DFT results

MACE-MPA-0+D3(BJ) (machine-learned potential) predicts that GaBa₂SbO₆ (#225) has an atomic volume of 13 Å3/atom. DFT-PBEsol predicts that Zn₅CuIr₂ (#139) (lattice parameters set to Ni₂CuZn₅ values) has an average DOS within approximately ±0.2 eV of the Fermi level of 0.378 states/eV per atom. DFT-PBEsol gives InAlO3 (R32) an atomic volume of 11 Å3/atom. MACE-MPA-0 (machine-learned potential) predicts that CdCu₂SiS₂Te₂ (#5) has an atomic volume of 24 Å3/atom. DFT-PBEsol gives MgCdSSe (#156) an atomic volume of 25 Å3/atom. DFT-PBEsol gives Cu₈Ru (#139) an incompressibility of 182 GPa. DFT-HSE06 gives Ga₃CoLa (#107) a theoretical electronic band gap of 0.0 eV. Experimentally, PbCs2Cl2I2 (I4/mmm) has a = 5.638, c = 18.879 Å (K2NiF4 type, single crystal, 293 K, single-crystal XRD). DFT-r2SCAN predicts that Ruddlesden–Popper PbCs₂Cl₂I₂ has a ρ_calc of 4.254 g/cm^3, a mean nearest-neighbour (NN) spacing of 3.221 Å, a lattice parameter along the a axis of 5.697 Å, a c of 19.19 Å and an average distance from the Pb site to its 4 nearest neighbors of 2.848 Å.